crystal  case  functional  remark  result
clean NiAl(110) surface  reaction Ru(EtCp)2 → C14H17Ru* + H* (by C-H scission; Ru(EtCp)2 = bis(ethylcyclopentadienyl)ruthenium), 0.92 nm² surface unit cell, gas-phase pressure of 10 Pa  transition-state theory on r2SCAN+rVV10  this method missed its lab check on sticking probabilities; assumes that the H is carried off; crowded by its periodic images  lg(r_net / s⁻¹) per site, competing pathways excluded, T = 150 °C 2.6; lg(r_net / s⁻¹) per site, competing pathways excluded, T = 250 °C 2.0; lg(r_net / s⁻¹) per site, competing pathways excluded, T = 350 °C 1.6; lg(r_net / s⁻¹) per site, competing pathways excluded, T = 450 °C 1.4
bare (0001) face of ruthenium  reaction Ru(tmm)(CO)3 → Ru(tmm)(CO)2* + CO* (Ru(tmm)(CO)3 = tricarbonyl(trimethylenemethane)ruthenium) at a full inhibitor layer of acetone (bound by acetone → C3H5O* + ½ H2; 4.4 per nm²), 1.57 nm² surface unit cell, gas-phase pressure of 10 Pa  transition-state theory on optB88-vdW//r2SCAN+rVV10  not checked against measurements; from a constrained structure, not a true saddle; the inhibitors move aside, over an unknown barrier; the top may be a constrained point on the way into the layer; with estimated vibrations  lg(r_net / s⁻¹) per site, competing pathways excluded, T = 150 °C 3.2; lg(r_net / s⁻¹) per site, competing pathways excluded, T = 250 °C 2.4; lg(r_net / s⁻¹) per site, competing pathways excluded, T = 350 °C 1.8